Relaxed structures from a DFT study of Zr(NEtMe)4 adsorbed on bare C54-TiSi2(001)

They can include metastable forms and reference structures, such as a clean host or a free molecule. Learned potentials proposed many of the starting structures, and made any amorphous part.

A slab (12 C, 32 H, 4 N, 64 Si, 32 Ti and 1 Zr atoms), relaxed in r2SCAN+rVV10 with the first 48 atoms held:
145
Lattice="12.5473 0 0 -1.763 12.492 0 0 0 30" pbc="T T F"
Si 4.962 0.254 5
Ti 2.242 0.781 5
Si 12.07 1.307 5
Si 9.447 1.816 5
Ti 6.727 2.342 5
Si 4.008 2.869 5
Si 1.384 3.377 5
Ti 11.212 3.904 5
Si 8.493 4.43 5
Si 5.869 4.939 5
Ti 3.15 5.465 5
Si 0.43 5.992 5
Si 10.354 6.5 5
Ti 7.635 7.027 5
Si 4.915 7.553 5
Si 2.292 8.062 5
Ti -0.428 8.588 5
Si 9.4 9.115 5
Si 6.776 9.623 5
Ti 4.057 10.15 5
Si 1.337 10.676 5
Si -1.286 11.184 5
Ti 8.542 11.711 5
Si 5.822 12.238 5
Ti 0 0 7.127
Si 9.828 0.527 7.127
Si 7.204 1.035 7.127
Ti 4.485 1.562 7.127
Si 1.765 2.088 7.127
Si 11.689 2.596 7.127
Ti 8.97 3.123 7.127
Si 6.25 3.65 7.127
Si 3.627 4.158 7.127
Ti 0.907 4.684 7.127
Si 10.735 5.211 7.127
Si 8.112 5.719 7.127
Ti 5.392 6.246 7.127
Si 2.673 6.773 7.127
Si 0.049 7.281 7.127
Ti 9.877 7.808 7.127
Si 7.157 8.334 7.127
Si 4.534 8.842 7.127
Ti 1.815 9.369 7.127
Si -0.905 9.896 7.127
Si 9.019 10.404 7.127
Ti 6.299 10.931 7.127
Si 3.58 11.457 7.127
Si 0.956 11.965 7.127
Si 8.076 2.099 9.246
Si 4.554 5.117 9.215
Ti 11.648 6.262 9.247
Ti 8.098 9.368 9.244
Ti 0.024 10.926 9.206
Si 9.878 11.401 9.246
Ti 4.524 12.478 9.242
Si 3.556 0.546 9.294
Si 0.926 1.008 9.278
Ti 10.781 1.537 9.294
Si 5.424 2.516 9.306
Ti 2.692 3.169 9.342
Si 9.863 4.232 9.27
Ti 7.141 4.715 9.342
Si 1.693 5.808 9.254
Si 6.395 7.281 9.284
Si 0.9 8.345 9.305
Si 10.832 8.808 9.278
Si 5.383 9.908 9.26
Si 2.729 10.41 9.279
Si 7.262 11.932 9.263
Si -0.002 3.697 9.361
Si 8.92 6.747 9.368
Ti 3.65 7.751 9.406
Si 3.077 5.397 11.098
Si 10.249 3.027 11.291
Si 7.731 3.241 11.329
Si 5.525 6.217 11.305
Si 0.529 9.71 11.339
Si 11.319 0.023 11.361
Ti 8.684 0.813 11.353
Si 2.95 1.729 11.396
Ti 0.261 2.201 11.425
Si -0.443 5.031 11.425
Si 11.141 7.473 11.409
Si 8.527 8.061 11.387
Ti 5.943 8.726 11.416
Si 3.125 9.286 11.379
Ti 10.411 10.081 11.412
Si 7.725 10.718 11.384
Si 5.091 11.2 11.359
Ti 2.304 11.786 11.441
Si -0.436 12.191 11.361
Si 6.084 1.208 11.454
Ti 4.957 3.68 11.473
Ti 9.458 5.463 11.644
Ti 1.229 7.144 11.668
Si 4.508 1.508 13.11
H 12.004 2.431 13.505
H 1.287 4.133 13.56
H 1.12 1.688 13.674
H 11.101 9.48 13.657
N 9.477 5.315 13.797
N 1.326 7.263 13.762
H 8.408 3.478 13.875
H 2.569 5.56 13.852
H 3.431 7.081 13.873
H 8.494 7.189 13.945
H 0.57 9.241 13.944
H 7.397 5.801 13.952
Zr -0.842 6.174 14.002
C 0.351 2.318 14.149
H 10.147 3.35 14.077
C 8.376 6.166 14.295
C 2.54 6.565 14.267
H 2.294 9.086 14.266
C 9.28 3.952 14.355
C 1.317 8.595 14.395
C 0.923 3.691 14.491
H 9.53 9.339 14.512
C 10.619 9.202 14.609
N 10.965 7.845 14.948
H -0.005 1.758 15.015
H 1.806 3.563 15.136
N -0.028 4.604 15.123
H 10.986 9.932 15.344
H 8.351 6.187 15.388
H 1.101 8.533 15.465
C 2.667 6.478 15.785
C 9.058 3.853 15.861
H 3.48 5.793 16.033
H 9.144 2.806 16.157
H 8.064 4.191 16.154
H 1.749 6.093 16.23
H 2.898 7.442 16.239
C 10.564 7.492 16.301
H 9.794 4.419 16.429
H 10.5 6.394 16.369
C -0.165 4.273 16.529
H 9.538 7.841 16.494
H 11.874 3.313 16.694
H 0.821 4.203 17.012
H 11.815 5.034 17.067
H -0.055 7.554 17.289
C -1.049 7.993 17.399
H -0.942 9.079 17.362
H 11.113 7.729 18.386

A slab (12 C, 32 H, 4 N, 64 Si, 32 Ti and 1 Zr atoms), relaxed in r2SCAN+rVV10 with the first 48 atoms held:
145
Lattice="12.5473 0 0 -1.763 12.492 0 0 0 30" pbc="T T F"
Si 4.962 0.254 5
Ti 2.242 0.781 5
Si 12.07 1.307 5
Si 9.447 1.816 5
Ti 6.727 2.342 5
Si 4.008 2.869 5
Si 1.384 3.377 5
Ti 11.212 3.904 5
Si 8.493 4.43 5
Si 5.869 4.939 5
Ti 3.15 5.465 5
Si 0.43 5.992 5
Si 10.354 6.5 5
Ti 7.635 7.027 5
Si 4.915 7.553 5
Si 2.292 8.062 5
Ti -0.428 8.588 5
Si 9.4 9.115 5
Si 6.776 9.623 5
Ti 4.057 10.15 5
Si 1.337 10.676 5
Si -1.286 11.184 5
Ti 8.542 11.711 5
Si 5.822 12.238 5
Ti 0 0 7.127
Si 9.828 0.527 7.127
Si 7.204 1.035 7.127
Ti 4.485 1.562 7.127
Si 1.765 2.088 7.127
Si 11.689 2.596 7.127
Ti 8.97 3.123 7.127
Si 6.25 3.65 7.127
Si 3.627 4.158 7.127
Ti 0.907 4.684 7.127
Si 10.735 5.211 7.127
Si 8.112 5.719 7.127
Ti 5.392 6.246 7.127
Si 2.673 6.773 7.127
Si 0.049 7.281 7.127
Ti 9.877 7.808 7.127
Si 7.157 8.334 7.127
Si 4.534 8.842 7.127
Ti 1.815 9.369 7.127
Si -0.905 9.896 7.127
Si 9.019 10.404 7.127
Ti 6.299 10.931 7.127
Si 3.58 11.457 7.127
Si 0.956 11.965 7.127
Si 0.904 1.046 9.221
Si 4.551 5.115 9.222
Si 0.907 8.333 9.243
Ti 4.505 12.48 9.247
Si 3.564 0.557 9.3
Ti 10.767 1.548 9.288
Si 8.067 2.104 9.25
Si 5.437 2.52 9.3
Ti 2.71 3.161 9.338
Si -0.009 3.663 9.269
Si 9.854 4.22 9.262
Si 1.723 5.727 9.254
Ti 11.654 6.245 9.275
Si 6.384 7.291 9.275
Si 10.792 8.862 9.305
Ti 8.081 9.372 9.254
Si 5.378 9.925 9.26
Si 2.727 10.393 9.291
Ti 0.036 10.921 9.272
Si 9.888 11.392 9.261
Si 7.245 11.946 9.252
Ti 7.147 4.726 9.351
Si 8.909 6.791 9.392
Ti 3.649 7.744 9.418
Si 3.113 5.384 11.169
Si 11.293 0.081 11.33
Si 10.273 3.054 11.308
Si 7.748 3.256 11.335
Si -0.293 4.813 11.339
Si 5.545 6.202 11.283
Si 11.13 7.561 11.345
Si 0.59 9.508 11.31
Si 7.67 10.743 11.334
Si -0.472 12.376 11.267
Ti 8.679 0.823 11.361
Si 2.973 1.77 11.419
Ti 0.296 2.251 11.352
Ti 1.237 7.027 11.414
Ti 5.885 8.721 11.399
Si 3.118 9.261 11.418
Si 5.083 11.227 11.387
Ti 2.303 11.778 11.416
Si 6.097 1.187 11.481
Ti 4.976 3.664 11.475
Si 8.516 8.175 11.487
Ti 9.476 5.512 11.586
Ti 10.393 10.113 11.594
Si 4.503 1.463 13.128
H 0.407 6.322 13.267
H 7.262 5.928 13.504
H -0.43 11.482 13.631
N 9.338 5.541 13.68
N 10.457 10.148 13.745
H 8.403 10.629 13.917
H 7.655 4.276 14.012
H 11.225 4.684 14
H 1.302 7.746 13.976
Zr 10.007 7.835 13.97
H 7.105 8.65 13.995
H 9.884 3.55 14.096
C 7.945 5.333 14.113
H -0.046 9.854 14.145
H 9.477 12.01 14.135
C 0.624 6.893 14.197
C -0.785 10.651 14.265
C 9.36 10.935 14.339
C 10.208 4.565 14.379
H 2.227 5.515 14.587
N -0.655 7.372 14.676
C 1.351 5.908 15.107
C 7.182 8.499 15.077
H 7.795 5.632 15.155
H 0.699 5.069 15.359
H 6.44 7.736 15.36
N 8.53 8.085 15.434
H 9.298 10.79 15.421
H 6.888 9.444 15.553
C -0.758 11.188 15.694
H -1.293 12.133 15.779
C 10.23 4.647 15.899
H 1.689 6.377 16.032
C -0.569 7.894 16.029
H 0.283 11.377 15.965
H 0.239 8.631 16.134
H 10.63 5.601 16.24
H 10.879 3.858 16.287
H 9.242 4.503 16.338
H 11.05 8.416 16.297
H -1.177 10.498 16.426
H -0.416 7.113 16.786
C 8.599 7.754 16.85
H 9.502 7.173 17.048
H 7.757 7.089 17.108
H 7.676 9.562 17.649
H 9.439 9.609 17.604
C 8.577 8.962 17.785
H 8.608 8.638 18.827

A slab (64 Si and 32 Ti atoms), relaxed in r2SCAN+rVV10 with the first 48 atoms held:
96
Lattice="12.5473 0 0 -1.763 12.492 0 0 0 23" pbc="T T F"
Si 4.962 0.254 5
Ti 2.242 0.781 5
Si 12.07 1.307 5
Si 9.447 1.816 5
Ti 6.727 2.342 5
Si 4.008 2.869 5
Si 1.384 3.377 5
Ti 11.212 3.904 5
Si 8.493 4.43 5
Si 5.869 4.939 5
Ti 3.15 5.465 5
Si 0.43 5.992 5
Si 10.354 6.5 5
Ti 7.635 7.027 5
Si 4.915 7.553 5
Si 2.292 8.062 5
Ti -0.428 8.588 5
Si 9.4 9.115 5
Si 6.776 9.623 5
Ti 4.057 10.15 5
Si 1.337 10.676 5
Si -1.286 11.184 5
Ti 8.542 11.711 5
Si 5.822 12.238 5
Ti 0 0 7.127
Si 9.828 0.527 7.127
Si 7.204 1.035 7.127
Ti 4.485 1.562 7.127
Si 1.765 2.088 7.127
Si 11.689 2.596 7.127
Ti 8.97 3.123 7.127
Si 6.25 3.65 7.127
Si 3.627 4.158 7.127
Ti 0.907 4.684 7.127
Si 10.735 5.211 7.127
Si 8.112 5.719 7.127
Ti 5.392 6.246 7.127
Si 2.673 6.773 7.127
Si 0.049 7.281 7.127
Ti 9.877 7.808 7.127
Si 7.157 8.334 7.127
Si 4.534 8.842 7.127
Ti 1.815 9.369 7.127
Si -0.905 9.896 7.127
Si 9.019 10.404 7.127
Ti 6.299 10.931 7.127
Si 3.58 11.457 7.127
Si 0.956 11.965 7.127
Si 0.915 1.04 9.248
Si 9.855 4.204 9.241
Si 4.557 5.119 9.232
Si 1.719 5.745 9.248
Ti 11.641 6.257 9.245
Ti 8.092 9.373 9.24
Si 9.889 11.404 9.24
Si 3.566 0.556 9.302
Ti 10.77 1.558 9.331
Si 8.072 2.084 9.256
Si 5.432 2.508 9.31
Ti 2.693 3.162 9.347
Si -0.027 3.731 9.342
Ti 7.159 4.704 9.344
Si 8.899 6.834 9.296
Si 6.366 7.295 9.276
Si 0.912 8.344 9.257
Si 10.824 8.799 9.264
Si 5.39 9.903 9.274
Si 2.738 10.39 9.289
Ti 0.024 10.925 9.278
Si 7.266 11.914 9.284
Ti 4.527 12.469 9.252
Ti 3.648 7.743 9.405
Si 3.118 5.412 11.157
Ti 0.268 2.279 11.348
Ti 9.252 5.511 11.342
Si 5.606 6.18 11.304
Si -0.491 12.346 11.342
Si 11.326 0.006 11.369
Ti 8.716 0.798 11.364
Si 2.962 1.738 11.418
Si 7.739 3.215 11.359
Si 10.249 3.153 11.367
Ti 1.204 7.042 11.399
Si 11.038 7.43 11.397
Ti 5.967 8.705 11.425
Si 3.158 9.264 11.404
Si 0.661 9.567 11.358
Ti 10.496 10.093 11.366
Si 7.798 10.635 11.438
Si 5.13 11.207 11.379
Ti 2.318 11.781 11.43
Si 6.108 1.178 11.48
Ti 4.971 3.658 11.491
Si -0.513 5.007 11.508
Si 8.585 8.199 11.487
Si 4.516 1.468 13.119

The free adsorbate (12 C, 32 H, 4 N and 1 Zr atoms), relaxed in r2SCAN+rVV10:
49
pbc="F F F"
Zr 0.045 0.216 -0.099
C -1.134 1.614 3.535
C -1.479 1.377 2.067
N -0.447 1.781 1.127
C -0.179 3.199 1.109
H -0.179 1.151 3.788
H -1.058 2.68 3.752
H -1.906 1.197 4.186
H -2.431 1.884 1.836
H -1.678 0.299 1.923
H 0.504 3.434 0.292
H -1.102 3.783 0.96
H 0.283 3.557 2.038
C 0.586 -3.815 0.13
C 1.304 -2.469 0.069
N 0.741 -1.438 0.924
C 0.866 -1.723 2.336
H -0.477 -3.695 -0.091
H 0.675 -4.266 1.119
H 1.014 -4.514 -0.592
H 2.371 -2.62 0.309
H 1.288 -2.105 -0.971
H 0.269 -2.588 2.654
H 0.532 -0.865 2.922
H 1.911 -1.929 2.615
C -2.999 -2.304 -1.111
C -1.899 -1.505 -1.806
N -1.642 -0.202 -1.22
C -2.695 0.759 -1.476
H -3.962 -1.793 -1.169
H -2.753 -2.446 -0.057
H -3.118 -3.286 -1.575
H -0.971 -2.091 -1.778
H -2.151 -1.39 -2.873
H -3.657 0.476 -1.027
H -2.867 0.888 -2.556
H -2.423 1.736 -1.066
C 3.726 1.91 -0.939
C 2.898 0.651 -1.184
N 1.484 0.9 -1.407
C 1.205 1.56 -2.666
H 4.769 1.653 -0.741
H 3.336 2.458 -0.079
H 3.709 2.576 -1.803
H 3 -0.011 -0.315
H 3.323 0.102 -2.043
H 1.642 1.011 -3.515
H 1.597 2.585 -2.705
H 0.126 1.615 -2.829

A slab (12 C, 32 H, 4 N, 64 Si, 32 Ti and 1 Zr atoms), relaxed in rev-vdW-DF2 with the first 48 atoms held:
145
Lattice="12.6175 0 0 -1.7729 12.5619 0 0 0 30.168" pbc="T T F"
Si 4.99 0.255 5.028
Ti 2.255 0.785 5.028
Si 12.138 1.314 5.028
Si 9.5 1.826 5.028
Ti 6.765 2.355 5.028
Si 4.03 2.885 5.028
Si 1.392 3.396 5.028
Ti 11.275 3.926 5.028
Si 8.541 4.455 5.028
Si 5.902 4.967 5.028
Ti 3.168 5.496 5.028
Si 0.432 6.026 5.028
Si 10.412 6.536 5.028
Ti 7.678 7.066 5.028
Si 4.942 7.595 5.028
Si 2.305 8.107 5.028
Ti -0.43 8.636 5.028
Si 9.453 9.166 5.028
Si 6.814 9.677 5.028
Ti 4.08 10.207 5.028
Si 1.344 10.736 5.028
Si -1.293 11.247 5.028
Ti 8.59 11.777 5.028
Si 5.855 12.306 5.028
Ti 0 0 7.167
Si 9.883 0.53 7.167
Si 7.244 1.041 7.167
Ti 4.51 1.571 7.167
Si 1.775 2.1 7.167
Si 11.755 2.611 7.167
Ti 9.02 3.141 7.167
Si 6.285 3.67 7.167
Si 3.647 4.181 7.167
Ti 0.912 4.71 7.167
Si 10.795 5.24 7.167
Si 8.157 5.751 7.167
Ti 5.422 6.281 7.167
Si 2.688 6.811 7.167
Si 0.049 7.322 7.167
Ti 9.932 7.852 7.167
Si 7.197 8.381 7.167
Si 4.559 8.892 7.167
Ti 1.825 9.421 7.167
Si -0.91 9.951 7.167
Si 9.069 10.462 7.167
Ti 6.334 10.992 7.167
Si 3.6 11.521 7.167
Si 0.961 12.032 7.167
Si 3.585 0.555 9.349
Si 0.92 1.014 9.325
Ti 10.839 1.549 9.336
Si 8.124 2.124 9.296
Si 9.926 4.245 9.326
Si 4.577 5.168 9.276
Si 1.701 5.832 9.308
Ti 11.716 6.292 9.298
Si 6.422 7.313 9.339
Si 10.878 8.852 9.325
Ti 8.145 9.421 9.311
Si 5.418 9.965 9.306
Si 2.733 10.465 9.333
Ti 0.016 10.991 9.261
Si 9.935 11.481 9.3
Si 7.282 12.01 9.305
Ti 4.546 12.549 9.296
Si 5.44 2.537 9.35
Ti 2.706 3.189 9.382
Si 0.01 3.711 9.405
Ti 7.182 4.741 9.385
Si 8.987 6.765 9.402
Ti 3.67 7.8 9.444
Si 0.913 8.391 9.356
Si 3.074 5.405 11.174
Si 11.37 0.054 11.432
Ti 8.709 0.823 11.396
Si 10.309 3.015 11.36
Si 7.769 3.281 11.398
Si 5.616 6.242 11.405
Si 8.559 8.03 11.427
Si 3.138 9.313 11.445
Si 0.519 9.757 11.4
Ti 10.45 10.145 11.442
Si 7.74 10.822 11.439
Si 5.087 11.243 11.425
Si -0.44 12.273 11.431
Si 6.095 1.23 11.502
Si 2.972 1.773 11.455
Ti 0.273 2.223 11.477
Ti 4.98 3.712 11.52
Si -0.4 5.052 11.484
Si 11.217 7.518 11.477
Ti 5.976 8.771 11.458
Ti 2.314 11.851 11.495
Ti 9.546 5.483 11.7
Ti 1.244 7.188 11.717
Si 4.525 1.522 13.183
H 12.092 2.471 13.556
H 1.336 4.161 13.616
H 1.143 1.707 13.733
H 11.15 9.479 13.681
N 1.351 7.329 13.818
H 8.497 3.489 13.926
N 9.562 5.34 13.856
H 2.602 5.62 13.909
H 3.467 7.155 13.915
H 7.468 5.818 14.01
H 8.567 7.222 13.983
H 0.575 9.311 13.992
H 10.247 3.371 14.145
Zr -0.824 6.221 14.066
C 0.373 2.349 14.209
C 8.455 6.195 14.349
C 2.573 6.634 14.322
H 2.314 9.17 14.307
C 9.368 3.972 14.418
C 1.334 8.667 14.447
C 0.958 3.721 14.552
H 9.587 9.373 14.582
C 10.687 9.236 14.66
N 11.034 7.883 15.039
H 0.005 1.789 15.082
H 1.841 3.584 15.211
N 0.008 4.648 15.177
H 11.071 9.995 15.369
H 8.43 6.232 15.45
H 1.126 8.61 15.527
C 2.718 6.556 15.844
C 9.128 3.873 15.926
H 3.545 5.871 16.087
H 9.216 2.817 16.227
H 8.119 4.206 16.209
H 1.802 6.168 16.311
H 2.955 7.531 16.293
C 10.624 7.572 16.406
H 9.857 4.447 16.511
H 10.561 6.47 16.514
C -0.142 4.33 16.589
H 9.589 7.933 16.58
H 11.972 3.359 16.76
H 0.847 4.275 17.088
H 11.89 5.097 17.116
H -0.062 7.68 17.412
H -0.968 9.211 17.428
C -1.067 8.118 17.497
H 11.153 7.88 18.495

A slab (12 C, 32 H, 4 N, 64 Si, 32 Ti and 1 Zr atoms), relaxed in vdW-DF2 with the first 48 atoms held:
145
Lattice="12.8861 0 0 -1.8106 12.8293 0 0 0 30.81" pbc="T T F"
Si 5.096 0.261 5.135
Ti 2.303 0.802 5.135
Si 12.396 1.342 5.135
Si 9.702 1.865 5.135
Ti 6.909 2.405 5.135
Si 4.116 2.946 5.135
Si 1.421 3.468 5.135
Ti 11.515 4.009 5.135
Si 8.722 4.55 5.135
Si 6.028 5.072 5.135
Ti 3.235 5.613 5.135
Si 0.442 6.154 5.135
Si 10.634 6.676 5.135
Ti 7.841 7.217 5.135
Si 5.048 7.757 5.135
Si 2.354 8.28 5.135
Ti -0.44 8.82 5.135
Si 9.654 9.361 5.135
Si 6.959 9.883 5.135
Ti 4.166 10.424 5.135
Si 1.373 10.964 5.135
Si -1.321 11.486 5.135
Ti 8.773 12.027 5.135
Si 5.979 12.568 5.135
Ti 0 0 7.319
Si 10.093 0.541 7.319
Si 7.399 1.063 7.319
Ti 4.606 1.604 7.319
Si 1.813 2.144 7.319
Si 12.005 2.666 7.319
Ti 9.212 3.207 7.319
Si 6.419 3.749 7.319
Si 3.725 4.27 7.319
Ti 0.931 4.811 7.319
Si 11.025 5.352 7.319
Si 8.331 5.873 7.319
Ti 5.538 6.415 7.319
Si 2.745 6.956 7.319
Si 0.05 7.478 7.319
Ti 10.144 8.019 7.319
Si 7.35 8.559 7.319
Si 4.656 9.081 7.319
Ti 1.864 9.622 7.319
Si -0.929 10.163 7.319
Si 9.262 10.685 7.319
Ti 6.469 11.226 7.319
Si 3.677 11.766 7.319
Si 0.982 12.288 7.319
Si 0.927 1.039 9.495
Ti 11.069 1.58 9.537
Si 8.297 2.215 9.481
Si 5.546 2.587 9.537
Si 10.144 4.349 9.518
Ti 7.328 4.843 9.546
Si 4.683 5.294 9.465
Si 1.748 5.978 9.493
Ti 11.977 6.421 9.498
Si 6.554 7.429 9.535
Si 0.952 8.543 9.541
Si 11.115 9.002 9.488
Ti 8.332 9.614 9.54
Si 5.558 10.171 9.48
Si 2.775 10.665 9.525
Ti 0.012 11.228 9.476
Si 10.146 11.742 9.483
Si 7.432 12.269 9.48
Ti 4.644 12.813 9.516
Si 3.662 0.608 9.56
Ti 2.768 3.261 9.566
Si 0.03 3.844 9.63
Si 9.156 6.879 9.617
Ti 3.759 7.977 9.614
Si 3.146 5.568 11.377
Ti 8.865 0.867 11.556
Ti 0.232 2.257 11.637
Si 10.478 3.088 11.573
Si 7.92 3.384 11.617
Ti 6.161 8.928 11.628
Si 0.57 9.884 11.596
Ti 10.697 10.335 11.557
Si 5.153 11.355 11.638
Si -0.475 12.638 11.629
Si 6.225 1.321 11.739
Si 2.991 1.861 11.722
Ti 5.053 3.819 11.695
Si 5.652 6.392 11.679
Si 8.836 8.135 11.677
Si 3.188 9.51 11.678
Si 7.842 11.162 11.671
Ti 2.378 12.109 11.671
Si 9.833 12.806 11.703
Si -0.414 5.193 11.763
Si 11.449 7.607 11.78
Ti 9.768 5.567 11.976
Ti 1.261 7.34 11.98
Si 4.611 1.565 13.415
H 12.442 2.333 13.997
H 1.332 4.069 14.01
N 9.759 5.448 14.191
H 3.484 7.201 14.237
N 1.362 7.445 14.151
H 11.286 9.446 14.151
H 8.672 3.6 14.285
H 2.573 5.703 14.267
H 8.763 7.338 14.338
H 0.613 9.444 14.331
H 1.132 1.596 14.45
H 7.673 5.951 14.449
H 10.415 3.456 14.468
Zr -0.839 6.33 14.461
H 2.345 9.297 14.625
C 8.666 6.331 14.731
C 2.589 6.717 14.658
C 0.356 2.303 14.756
C 9.553 4.058 14.756
C 1.371 8.808 14.778
C 0.957 3.709 14.969
C 10.967 9.291 15.186
H 9.882 9.472 15.238
N 0.012 4.709 15.528
H 1.831 3.622 15.634
N 11.296 7.923 15.622
H -0.115 1.904 15.658
H 8.701 6.391 15.822
H 11.465 10.059 15.795
H 1.178 8.757 15.853
C 2.767 6.662 16.192
C 9.345 3.949 16.283
H 3.569 5.956 16.426
H 9.429 2.897 16.57
H 8.354 4.29 16.585
H 3.049 7.63 16.608
H 1.858 6.323 16.691
H 10.086 4.51 16.849
C -0.146 4.481 16.98
C 10.888 7.714 17.031
H 12.243 3.527 17.203
H 10.747 6.644 17.211
H 9.901 8.174 17.196
H -0.736 5.271 17.443
H 0.833 4.466 17.479
H -0.835 9.338 17.936
H -0.028 7.766 17.976
C -0.996 8.266 18.069
H 11.515 8.105 19.084

A slab (12 C, 32 H, 4 N, 64 Si, 32 Ti and 1 Zr atoms), relaxed in optB88-vdW with the first 48 atoms held:
145
Lattice="12.6778 0 0 -1.7814 12.6219 0 0 0 30.312" pbc="T T F"
Si 5.014 0.257 5.052
Ti 2.265 0.789 5.052
Si 12.195 1.321 5.052
Si 9.545 1.835 5.052
Ti 6.797 2.366 5.052
Si 4.05 2.899 5.052
Si 1.398 3.412 5.052
Ti 11.329 3.945 5.052
Si 8.581 4.476 5.052
Si 5.93 4.99 5.052
Ti 3.183 5.522 5.052
Si 0.434 6.054 5.052
Si 10.462 6.568 5.052
Ti 7.714 7.1 5.052
Si 4.966 7.632 5.052
Si 2.316 8.146 5.052
Ti -0.433 8.677 5.052
Si 9.498 9.21 5.052
Si 6.847 9.723 5.052
Ti 4.099 10.256 5.052
Si 1.351 10.787 5.052
Si -1.299 11.3 5.052
Ti 8.631 11.833 5.052
Si 5.883 12.365 5.052
Ti 0 0 7.201
Si 9.93 0.532 7.201
Si 7.279 1.046 7.201
Ti 4.532 1.578 7.201
Si 1.783 2.11 7.201
Si 11.811 2.623 7.201
Ti 9.063 3.156 7.201
Si 6.315 3.688 7.201
Si 3.665 4.201 7.201
Ti 0.916 4.733 7.201
Si 10.847 5.265 7.201
Si 8.196 5.779 7.201
Ti 5.448 6.311 7.201
Si 2.701 6.843 7.201
Si 0.049 7.357 7.201
Ti 9.98 7.889 7.201
Si 7.231 8.421 7.201
Si 4.581 8.934 7.201
Ti 1.834 9.466 7.201
Si -0.914 9.999 7.201
Si 9.113 10.512 7.201
Ti 6.364 11.045 7.201
Si 3.617 11.576 7.201
Si 0.966 12.089 7.201
Si 8.162 2.146 9.335
Si 4.601 5.196 9.317
Si 1.71 5.865 9.348
Ti 11.776 6.32 9.338
Si 5.447 10.015 9.345
Ti 0.015 11.042 9.301
Si 9.983 11.537 9.338
Si 7.314 12.072 9.34
Ti 4.567 12.61 9.341
Si 3.602 0.566 9.396
Si 0.923 1.014 9.364
Ti 10.892 1.555 9.381
Si 5.463 2.547 9.393
Ti 2.719 3.204 9.422
Si 9.974 4.27 9.364
Ti 7.214 4.765 9.42
Si 9.026 6.785 9.442
Si 6.448 7.337 9.385
Si 0.922 8.43 9.399
Si 10.931 8.883 9.362
Ti 8.184 9.465 9.363
Si 2.744 10.512 9.375
Si 0.019 3.74 9.457
Ti 3.689 7.843 9.48
Si 3.092 5.446 11.213
Ti 8.75 0.838 11.425
Si 10.351 3.041 11.399
Si 7.805 3.305 11.442
Si 0.523 9.799 11.446
Si 11.436 0.029 11.489
Si 2.975 1.792 11.512
Ti 0.264 2.223 11.508
Si -0.404 5.087 11.541
Si 5.627 6.279 11.471
Si 11.271 7.54 11.535
Si 8.611 8.035 11.468
Ti 6.017 8.81 11.491
Si 3.149 9.36 11.492
Ti 10.501 10.184 11.462
Si 7.76 10.909 11.484
Si 5.104 11.278 11.472
Ti 2.326 11.909 11.532
Si -0.441 12.335 11.477
Si 6.132 1.238 11.56
Ti 4.998 3.738 11.553
Ti 9.599 5.505 11.756
Ti 1.247 7.224 11.771
Si 4.548 1.537 13.226
H 12.16 2.447 13.626
H 1.333 4.138 13.677
H 1.131 1.681 13.842
H 11.162 9.461 13.771
N 9.613 5.368 13.919
N 1.346 7.347 13.882
H 8.542 3.52 13.989
H 2.588 5.633 13.97
H 3.463 7.158 13.98
H 7.525 5.857 14.101
Zr -0.822 6.239 14.138
H 8.625 7.252 14.053
H 0.579 9.33 14.061
H 10.288 3.395 14.205
C 0.365 2.336 14.294
C 8.513 6.231 14.425
C 2.569 6.644 14.384
H 2.314 9.187 14.372
C 9.414 3.996 14.478
C 1.337 8.689 14.513
C 0.957 3.712 14.615
C 10.758 9.241 14.776
H 9.662 9.395 14.756
H -0.018 1.802 15.173
N 0.01 4.651 15.232
N 11.101 7.883 15.155
H 1.837 3.58 15.273
H 8.504 6.272 15.522
H 11.192 9.998 15.452
H 1.131 8.631 15.59
C 2.715 6.562 15.908
C 9.177 3.894 15.989
H 3.532 5.869 16.148
H 9.263 2.84 16.286
H 8.174 4.231 16.273
H 1.798 6.184 16.373
H 2.961 7.531 16.355
C 10.7 7.585 16.53
C -0.143 4.341 16.649
H 9.908 4.464 16.57
H 10.618 6.49 16.645
H 9.679 7.969 16.714
H 12.029 3.375 16.822
H 0.842 4.285 17.146
H 11.953 5.11 17.169
H -0.03 7.668 17.502
H -0.91 9.209 17.53
C -1.024 8.121 17.604
H 11.271 7.892 18.607
